We ran mBEEF on LiHf2N3 [P-3m1] and found that its ΔE_f is -1.71 eV per atom.

We ran SevenNet-l3i5 (machine-learned potential) on Ag2CdSiSeTe3 [Cm] and found that its ΔE_f is -0.24 eV per atom.

When Sn4SiGe3 [P3m1] is calculated with MS-B86bl (remark: doubtful: it includes the strain energy of another functional's geometry), the ΔE_f is 0.08 eV per atom.

When AlAsS4 [I-4] is calculated with hybrid DFT (HSE06) (remark: doubtful: it includes the strain energy of another functional's geometry), the ΔE_f is -0.50 eV per atom.

We ran MS-PBEl on Li2CaOTe [P4/mmm] and found that its ΔE_f is -1.71 eV per atom.

We ran PET-OMat-S (machine-learned potential) on TiAuCl6 [P-1] (remark: doubtful: it includes the strain energy of another functional's geometry) and found that its ΔE_f is -1.17 eV per atom.

We ran r2SCAN+SOC on SrIn2P2 [P6_3/mmc] (remark: doubtful: it includes the strain energy of another functional's geometry) and found that its ΔE_f is -0.79 eV per atom.

We ran mBEEF on C2Cl4S2 [P2_1/c] (remark: doubtful: it includes the strain energy of another functional's geometry) and found that its ΔE_f is -0.02 eV per atom.

When Ba2CoAl [R3m] is calculated with BEEF-vdW, the ΔE_f is 0.00 eV per atom.

We ran DFT (PBEsol) on SrMgCu2As2 [P-3m1] and found that its ΔE_f is -0.60 eV per atom.

When AlB3Sb3As [Pm] is calculated with DFT (PBEsol), the ΔE_f is 0.34 eV per atom.

When NbRhSi [F-43m] is calculated with DFT (LDA), the ΔE_f is -0.68 eV per atom.